Computed values

compound	case	method	remark	adsorption energy, negative when adsorption is favourable [eV]
AlMe2Cl adsorbed on bare anatase TiO2(101)	intact molecule, surface coverage 0.86 nm^-2	r2SCAN+rVV10	not checked against measurements; counts from the monomer, though the vapour can be largely dimers	-2.13